First-principles data

gaseous W(SiH3)(OH)Cl4 was studied in ωB97X-D3(BJ) (remark: a species has a lower, rearranged form), where its μ_tot equals 0.58 D.
Within scalar-relativistic r2SCAN, the He–Ti pair (neutral atoms, isolated) (positive sign corresponds to δ+ on Ti, lowest electronic state obtained) is found to have an electric dipole moment at an internuclear distance of 0.25 Å of 0.56 D, an electric dipole moment at an internuclear distance of 0.3 Å of 0.55 D, an electric dipole moment at an internuclear distance of 0.35 Å of 0.63 D, an electric dipole moment at an internuclear distance of 0.4 Å of 0.39 D, an electric dipole moment at an internuclear distance of 0.45 Å of 1.66 D and an electric dipole moment at an internuclear distance of 0.5 Å of 1.89 D.